{"formula": "Ir self-diffusion along the coincidence interface of Ir(111) with O-terminated α-quartz SiO2(0001)", "case": "matched at 13:4 surface cells, rotated by 13.9°, SiO2 strained by -0.4% and -0.4%", "xc": "DFT (PBEsol)", "remark": "the same calculation in r2SCAN missed its lab check; an idealized interface; metastable, as the host can rebuild around the defect", "formation energy of an Ir vacancy, E_f^vac [eV]": 0.37, "Ir self-interstitial formation energy [eV]": 1.15}
{"formula": "h-boron nitride", "case": "Si_B-Si_B pair, at the measured lattice, charge +1, spin 1/2, about C1 symmetry, nucleus: N with 1 B at 1.43 Å and 2 Si at 1.65 to 1.71 Å, 1.71 Å from the atom with the most spin", "xc": "r2SCAN on HSE06 geometries", "remark": "in a test radical the isotropic part was over 25% off the all-electron value", "a_iso(¹⁴N) [MHz]": 22.5, "¹⁴N anisotropic hyperfine constant b (A∥ = a + 2b) [MHz]": 4.19}
{"formula": "reaction in which HF2⁻, accompanied by NH4⁺, splits the Si–N bond of the silicon nitride model fragment Si(NHSiH3)2(NH2)-NHSiH3 in an aqueous medium", "case": "3 further explicit waters, etchant at 1 mol/L, its parts already together, associative path", "xc": "ωB97M-V/C-PCM//B3LYP-D4", "remark": "this method missed its lab check", "Gibbs free energy of the third intermediate (adduct) relative to the separated reactants at 25 °C [kJ/mol]": 4.6, "ΔG(TS4) vs. separated reactants (Si–N cleavage, 25 °C) [kJ/mol]": 11.5, "Gibbs free energy of the product complex relative to the separated reactants at 25 °C [kJ/mol]": -44.4}
{"formula": "gaseous Co(tBu-dad)2⁺", "case": "triplet, cation of: bis(1,4-di-tert-butyl-1,4-diazabutadiene)cobalt", "xc": "B2GP-PLYP-D3(BJ)//ωB97X-D3(BJ)", "electronic spin-state splitting E_quintet − E_triplet [eV]": 0.27}
{"formula": "transition state of the gas-phase abstraction Cu(Me-amd) + OH → Cu(CH3NC(CH2)NCH3) + H2O", "case": "doublet path; Me-amd: N,N'-dimethylacetamidinate", "xc": "ωB97X-D3(BJ)", "breaking C–H bond length [angstrom]": 1.54, "Mayer bond index of the breaking C···H bond": 0.46, "distance between the O and H atoms of the bond being made [angstrom]": 1.19, "Mayer bond index for the forming O-H bond": 0.52}
{"formula": "amorphous In2O3", "case": "In atom (bonded to 5 O; 3.03 Å from the defect) at an O vacancy with one H 2.1 Å away (charge -1; as H on metal; the missing O was bonded to 3 In; the metals nearest to the vacant site are In at 1.6 Å, In at 1.8 Å, In at 2.1 Å, In at 3.6 Å and In at 3.8 Å)", "xc": "DFT (r2SCAN)", "remark": "not checked against measurements; a learned potential made the glass; it may ionize in a larger cell; metals trap two of the electrons, and in HSE06 such forms are almost never as stable as charge +1; without the cell's charged background, about 0.2 eV higher per unit of positive charge; with the core hole its sign may differ", "In 1s binding energy shift without final-state effects, relative to the In average in the defect-free film [eV]": 0.04, "In 1s binding energy shift without final-state effects, relative to the same atom in the absence of the defect [eV]": -0.01}
{"formula": "an extra Nb atom in amorphous Cu50Ta50", "case": "relaxed from the largest voids, mean over sites", "xc": "DFT (r2SCAN)", "remark": "not checked against measurements; a learned potential made the glass", "E_sol (ref. bulk Nb) [eV]": 0.62}
{"formula": "monoclinic hafnium dioxide", "case": "As_O, on the 4e site with 3 Hf + 1 O neighbours at a mean 2.19 Å", "xc": "DD-RSH-CAM", "remark": "an unsure finite-size correction; this method missed its lab check", "ε(7+/5+) − E_v [eV]": 2.02, "E_c − ε(7+/5+) [eV]": 4.82}
{"formula": "amorphous HfSiO4", "case": "reaction Si-O + HCl → Si-Cl + H-O of one molecule with one Si-O bond, at one 1.57 Å bond picked for a low transition state, with the attacked Si bonded to 4 O, and the leaving O to 1 Si and 1 Hf at an angle of 163° to the bond", "xc": "r2SCAN+rVV10", "remark": "this method missed its lab check on reaction energies; a learned potential made the glass; other bonds change too; the search is unsure in glasses with a metal; the molecule splits at another bond first; the attacked bond doesn't fully break", "Δ_rG at 25 °C and gas partial pressures of 1 bar each [eV]": 1.18, "Δ_rG at 400 °C and gas partial pressures of 1 bar each [eV]": 1.78, "Δ_rG at 900 °C and gas partial pressures of 1 bar each [eV]": 2.56}
{"formula": "amorphous InGaZnO4 of low density (5.24 g/cm³)", "case": "Ga atom (bonded to 4 O; 3.41 Å from the defect) at interstitial H (charge +1; as a hydroxyl; nearest metals Zn at 2.5 Å, In at 2.7 Å, Zn at 3.0 Å, Zn at 3.1 Å and Ga at 3.4 Å)", "xc": "DFT (r2SCAN)", "remark": "such values missed their lab check; a learned potential made the glass; includes a lasting rearrangement of the glass", "C_Q(⁷¹Ga) [MHz]": -13.1, "EFG asymmetry parameter η": 0.60}
{"formula": "monolayer MoS2 decorated with O at 5.7 per nm²", "case": "recoil ejection of SO3 from the surface, kick along the outward normal to the group SO3 as a whole with ligands that it shared with its neighbours, which has 1 S-Mo, 1 S-O and 1 O-Mo bonds to the surface and whose S lies 1.18 Å below the highest atom, 1.40 nm² cell at 0 K", "xc": "r2SCAN+rVV10 on r2SCAN geometries", "remark": "not checked against measurements", "unrelaxed removal energy of neutral SO3 (all atoms fixed) [eV]": 5.84}
{"formula": "fluorinated w-ZnO(10-10), 11.9 F nm⁻²", "case": "surface F atom (bonded to 2 Zn, and to In of the adsorbate; 0.1 Å below the adsorbate-free surface's top heavy atom) beside reacted InMe3 (split into C2H6In (on F and O) and CH3 (on Zn)), coverage 0.75 per nm²", "xc": "PBEsol ΔSCF on r2SCAN+rVV10 geometries", "remark": "its lab check passed, but had no case like this; the surface is metastable, as it has a lower form; other products may be lower", "BE(F 1s) relative to E_vac of the surface prior to adsorption (single-line experimental calibration) [eV]": 690.99}